DFT results

Task: estimate the r2SCAN result for tetragonal Mn<sub>6</sub>Sn<sub>2</sub>C<sub>3</sub> in No. 84.
Answer: mass density 6.97 g/cm³, energy above the lowest-energy combination of other phases 87 meV/atom, cohesive energy of the solid 4.43 eV/atom and density of states at the Fermi energy 0.39 per eV per atom

Q: What does r2SCAN give for rhombohedral Zr<sub>16</sub>N<sub>17</sub> in No. 166?
A: The mass density is 7.03 g/cm³, the energy above the lowest-energy combination of other phases is 47 meV/atom, the cohesive energy of the solid is 7.10 eV/atom and the density of states at the Fermi energy is 0.28 per eV per atom.

Q: What does r2SCAN give for monoclinic Au<sub>5</sub>Al<sub>6</sub>O<sub>12</sub> in No. 10?
A: The mass density is 8.58 g/cm³, the energy above the lowest-energy combination of other phases is 22 meV/atom, the cohesive energy of the solid is 5.33 eV/atom and the density of states at the Fermi energy is 0.22 per eV per atom.

Task: estimate the r2SCAN result for orthorhombic KLaCuH<sub>5</sub> in No. 40.
Answer: mass density 3.56 g/cm³, energy above the lowest-energy combination of other phases 36 meV/atom and cohesive energy of the solid 2.95 eV/atom

Task: estimate the r2SCAN result for orthorhombic ordered ScGa<sub>0.5</sub>Al<sub>0.5</sub>Te<sub>3</sub> in No. 31.
Answer: mass density 4.83 g/cm³, energy above the lowest-energy combination of other phases -11 meV/atom and cohesive energy of the solid 3.79 eV/atom

Q: What does r2SCAN give for Y4Zr3Nb4C8 in C2/m?
A: The mass density is 5.90 g/cm³, the energy above the lowest-energy combination of other phases is 107 meV/atom, the cohesive energy of the solid is 6.93 eV/atom and the density of states at the Fermi energy is 0.43 per eV per atom.

Task: estimate the r2SCAN result for trigonal BiTiRuO<sub>6</sub> in No. 149.
Answer: mass density 6.62 g/cm³, energy above the lowest-energy combination of other phases -3 meV/atom and cohesive energy of the solid 5.26 eV/atom

Task: estimate the r²SCAN+U+rVV10 result for tetragonal Ca<sub>5</sub>Ni<sub>4</sub>V<sub>6</sub>O<sub>24</sub> in No. 98.
Answer: mass density 4.01 g/cm³ and energy above the lowest-energy combination of other phases -15 meV/atom

Task: estimate the r²SCAN+rVV10 result for RhPd3SnTe in Pmn21.
Answer: mass density 10.64 g/cm³, energy above the lowest-energy combination of other phases 111 meV/atom, cohesive energy of the solid 4.56 eV/atom and density of states at the Fermi energy 0.40 per eV per atom

Q: What does r²SCAN+rVV10 give for tetragonal Ba<sub>2</sub>Pa<sub>2</sub>Hf<sub>2</sub>N<sub>7</sub> in No. 115?
A: The mass density is 8.96 g/cm³, the energy above the lowest-energy combination of other phases is 83 meV/atom and the cohesive energy of the solid is 6.68 eV/atom.

Q: What does r2SCAN give for hexagonal TiWN<sub>2</sub> in No. 194?
A: The mass density is 11.02 g/cm³, the energy above the lowest-energy combination of other phases is 243 meV/atom, the cohesive energy of the solid is 6.52 eV/atom and the density of states at the Fermi energy is 0.51 per eV per atom.

Task: estimate the r2SCAN result for La3Co in Pnma.
Answer: mass density 6.59 g/cm³, cohesive energy of the solid 4.15 eV/atom and density of states at the Fermi energy 0.944 per eV per atom

In experiments on EuB2O4 (Pbcn), the density is 4.61 g/cm³.
Q: What does r2SCAN give for α-EuB<sub>2</sub>O<sub>4</sub>?
A: The mass density is 4.62 g/cm³, the energy above the lowest-energy combination of other phases is 11 meV/atom and the cohesive energy of the solid is 6.57 eV/atom.

Task: estimate the r2SCAN result for Sr6Cd2As2S5 in R-3m.
Answer: mass density 4.33 g/cm³, energy above the lowest-energy combination of other phases 10 meV/atom and cohesive energy of the solid 4.12 eV/atom

Q: What does r²SCAN+rVV10 give for hexagonal Na<sub>4</sub>Mg<sub>2</sub>Sn<sub>6</sub>B<sub>9</sub>N<sub>9</sub>Se<sub>16</sub> in No. 187?
A: The mass density is 4.28 g/cm³, the energy above the lowest-energy combination of other phases is 40 meV/atom and the cohesive energy of the solid is 4.75 eV/atom.

In experiments on Ag0.5Al2.5S4 (alloy, spinel, Fd-3m), the density is 3.26 g/cm³ (X-ray density).
Q: What does r²SCAN+rVV10 give for cubic AgAl<sub>5</sub>S<sub>8</sub> in No. 216?
A: The mass density is 3.23 g/cm³, the energy above the lowest-energy combination of other phases is 20 meV/atom and the cohesive energy of the solid is 4.46 eV/atom.